1. a single W adatom on Si(111), with one Cl on each top Si atom: PBEsol (remark: the same calculation in r2SCAN+rVV10 missed its lab check on metal adatoms) Ead, free-atom reference (negative for exothermic adsorption) -5.518 eV
2. P42/nmc tetragonal Hf0.5Zr0.5O2 containing 12.5% lanthanum and 12.5% tantalum on the metal sites, stress-free, one quasi-random Hf12Zr12La4Ta4O64 cell: r²SCAN+rVV10 (remark: the tetragonal cell is distorted, and is tetragonal only on average; the atoms moved further after the cell was relaxed, which leaves some stress) effective number of nearest neighbors of La 7.8, mean bond length around La 2.429 Å, effective number of nearest neighbors of Hf 6.8, mean bond length around Hf 2.147 Å, effective number of nearest neighbors of Zr 6.5, mean bond length around Zr 2.147 Å
3. Ruddlesden-Popper Ca3Zr2O7, (001) film at +2% biaxial strain, space group Cmc21: r²SCAN+rVV10 (remark: not checked against measurements) effective number of neighbours coordinating zirconium 5.9, max. Zr displacement from ideal site 0.15 Å, max. O displacement from ideal site 0.70 Å
4. hydroxylated m-ZrO2(-111) with 4.5 bridging OH/nm², reaction O-H* + Hf(NEtMe)4 → O-Hf(NEtMe)3* + HNEtMe (Hf(NEtMe)4 = tetrakis(ethylmethylamido)hafnium), 1.33 nm² cell: optB88-vdW//r²SCAN+rVV10 (remark: r2SCAN+rVV10 missed its lab check on barriers; includes a rearrangement of the surface) activation barrier from the adsorbed state 0.30 eV
5. gas-phase reaction Mo(NMe2)6 + H2O → Mo(NMe2)5(OH) + HNMe2: PBE0-D3(BJ) (remark: not checked against measurements; the barrier from the reactants' complex may be much higher) Δ‡H (one step, 298 K, from separated reactants) 189.6 kJ mol⁻¹, S(TS) − ΣS(separated reactants) at 298 K and 1 bar, one step -158 J/(mol K)
6. the gas-phase oxidative addition Ru(C6H6) + NH3 → RuH(C6H6)(NH2): PBE0-D3(BJ)//ωB97X-D3(BJ) (ωB97X-V for some structures) (remark: the same calculation in ωB97M-V missed its lab check on transition metals' reaction enthalpies) ΔHr(T = 298 K) -156.1 kJ mol⁻¹
7. amorphous In-Ga-Zn oxide (In:Ga:Zn = 10:1:1), O atom (bonded to 3 In; 3.47 Å from the defect) at an O vacancy (charge +2; the missing O was bonded to 3 In; nearest metals In at 1.9 Å, In at 2.2 Å, In at 2.6 Å, In at 3.5 Å and In at 3.7 Å): HSE06 on r²SCAN geometries (remark: such values missed their lab check; a learned potential made the glass; the structure isn't a minimum in HSE06; includes a lasting rearrangement of the glass) C_Q(¹⁷O) 4.65 MHz
8. vacant O site near the boundary between non-crystalline SiO2 and non-crystalline InGaZnO4, 1.2 Å into the amorphous InGaZnO4 from interface 2: HISS (remark: one site in one model; the glass itself may hold the carrier; includes a wider rearrangement of the stack; a lower structure may be missing; the same calculation in HSE06 missed its lab check) Fermi level above the amorphous InGaZnO4 VBM at which charge states +2 and 0 have equal formation energy 2.69 eV